Formula	Space group	Case	Theory	Result
Pb4Cd2Se5Te	P-3m1	+1.5% biaxial strain in the (0001) plane, other dimensions held	DFT (r2SCAN)	lowest optical phonon frequency at Γ (imaginary shown as negative) 11.01 cm⁻¹
FrCsAgTlCl6	F-43m	-	DFT (PBEsol)	formation energy per atom -1.26 eV atom⁻¹
Al2GeS	I-42d	-	DFT (r2SCAN)	electron effective mass 0.32 m0
TiW2RuN2	Imm2	-	SevenNet-0 (machine-learned potential)	formation energy per atom -0.48 eV atom⁻¹